orthorhombic BiAlGeO5 (#55)
functional: r2SCAN+SOC
hole-band spin splitting: 0.00 meV
valence-band spin-splitting coefficient α: 0.00 eV Å
conduction-band spin splitting: 0.00 meV
linear spin-splitting coefficient of the conduction band: 0.00 eV Å

trigonal BaMg2Cl6 (#162)
functional: r2SCAN+SOC
hole-band spin splitting: 0.00 meV
valence-band spin-splitting coefficient α: 0.00 eV Å
conduction-band spin splitting: 0.00 meV
linear spin-splitting coefficient of the conduction band: 0.00 eV Å

orthorhombic Y3O2F5 (#62)
functional: r2SCAN+SOC
hole-band spin splitting: 0.00 meV
valence-band spin-splitting coefficient α: 0.00 eV Å
conduction-band spin splitting: 0.00 meV
linear spin-splitting coefficient of the conduction band: 0.00 eV Å

orthorhombic Sr2ScGaTe5 (#36)
functional: r2SCAN+SOC
hole-band spin splitting: 0.00 meV
valence-band spin-splitting coefficient α: 0.10 eV Å
conduction-band spin splitting: 14 meV
linear spin-splitting coefficient of the conduction band: 0.69 eV Å

rhombohedral Al2(CN2)3 (#167)
functional: r2SCAN+SOC
hole-band spin splitting: 0.00 meV
valence-band spin-splitting coefficient α: 0.00 eV Å
conduction-band spin splitting: 0.00 meV
linear spin-splitting coefficient of the conduction band: 0.00 eV Å

monoclinic Ba5Ta2O9(O2) (#15)
functional: r2SCAN+SOC
hole-band spin splitting: 0.00 meV
valence-band spin-splitting coefficient α: 0.00 eV Å
conduction-band spin splitting: 0.00 meV
linear spin-splitting coefficient of the conduction band: 0.00 eV Å

rhombohedral Cs4OsO6 (#167)
functional: r2SCAN+SOC
hole-band spin splitting: 0.00 meV
valence-band spin-splitting coefficient α: 0.00 eV Å
conduction-band spin splitting: 0.00 meV
linear spin-splitting coefficient of the conduction band: 0.00 eV Å

C14H11N3O2 (P-1)
functional: r2SCAN+SOC
hole-band spin splitting: 0.00 meV
valence-band spin-splitting coefficient α: 0.00 eV Å
conduction-band spin splitting: 0.00 meV
linear spin-splitting coefficient of the conduction band: 0.00 eV Å

Zr6CI12 (R-3)
functional: r2SCAN+SOC
hole-band spin splitting: 0.00 meV
valence-band spin-splitting coefficient α: 0.00 eV Å
conduction-band spin splitting: 0.00 meV
linear spin-splitting coefficient of the conduction band: 0.00 eV Å

Sr-hardystonite (strontium zinc silicate)
functional: r2SCAN+SOC
hole-band spin splitting: 0.00 meV
conduction-band spin splitting: 0.00 meV

monoclinic Rb2Sb2OF10 (#14)
functional: r2SCAN+SOC
hole-band spin splitting: 0.00 meV
valence-band spin-splitting coefficient α: 0.00 eV Å
conduction-band spin splitting: 0.00 meV
linear spin-splitting coefficient of the conduction band: 0.00 eV Å

Fr2HBr (R-3m)
functional: r2SCAN+SOC
hole-band spin splitting: 0.00 meV
valence-band spin-splitting coefficient α: 0.00 eV Å
conduction-band spin splitting: 0.00 meV
linear spin-splitting coefficient of the conduction band: 0.00 eV Å

FeSeS (Pmn21)
functional: r2SCAN+SOC
hole-band spin splitting: 5 meV
conduction-band spin splitting: 0.00 meV

rhombohedral NaThON (#166)
functional: r2SCAN+SOC
hole-band spin splitting: 0.00 meV
valence-band spin-splitting coefficient α: 0.00 eV Å
conduction-band spin splitting: 0.00 meV
linear spin-splitting coefficient of the conduction band: 0.00 eV Å

monoclinic RbKHgBr4 (#11)
functional: r2SCAN+SOC
hole-band spin splitting: 0.00 meV
valence-band spin-splitting coefficient α: 0.00 eV Å
conduction-band spin splitting: 0.00 meV
linear spin-splitting coefficient of the conduction band: 0.00 eV Å

rhombohedral RbBiO3 (#148)
functional: r2SCAN+SOC
hole-band spin splitting: 0.00 meV
valence-band spin-splitting coefficient α: 0.00 eV Å
conduction-band spin splitting: 0.00 meV
linear spin-splitting coefficient of the conduction band: 0.00 eV Å

trigonal Ta3TeIBr6 (#156)
functional: r2SCAN+SOC
hole-band spin splitting: 27 meV
valence-band spin-splitting coefficient α: 0.13 eV Å
conduction-band spin splitting: 19 meV
linear spin-splitting coefficient of the conduction band: 0.12 eV Å

monoclinic C18H14N4S3 (#15)
functional: r2SCAN+SOC
hole-band spin splitting: 0.00 meV
valence-band spin-splitting coefficient α: 0.00 eV Å
conduction-band spin splitting: 0.00 meV
linear spin-splitting coefficient of the conduction band: 0.00 eV Å

rhombohedral HfH2Po (#160)
functional: r2SCAN+SOC
hole-band spin splitting: 410 meV
conduction-band spin splitting: 160 meV

triclinic C4H8AgBF4S2 (#2)
functional: r2SCAN+SOC
hole-band spin splitting: 0.00 meV
valence-band spin-splitting coefficient α: 0.00 eV Å
conduction-band spin splitting: 0.00 meV
linear spin-splitting coefficient of the conduction band: 0.00 eV Å

orthorhombic K2GeBr4 (#43)
functional: r2SCAN+SOC
hole-band spin splitting: 68 meV
conduction-band spin splitting: 35 meV

monoclinic RbNa2ScCl6 (#5)
functional: r2SCAN+SOC
hole-band spin splitting: 0.00 meV
valence-band spin-splitting coefficient α: 0.07 eV Å
conduction-band spin splitting: 0.00 meV

C4H7N9 (P21/c)
functional: r2SCAN+SOC
hole-band spin splitting: 0.00 meV
valence-band spin-splitting coefficient α: 0.00 eV Å
conduction-band spin splitting: 0.00 meV
linear spin-splitting coefficient of the conduction band: 0.00 eV Å

monoclinic KCuMgSe2 (#13)
functional: r2SCAN+SOC
hole-band spin splitting: 0.00 meV
valence-band spin-splitting coefficient α: 0.00 eV Å
conduction-band spin splitting: 0.00 meV
linear spin-splitting coefficient of the conduction band: 0.00 eV Å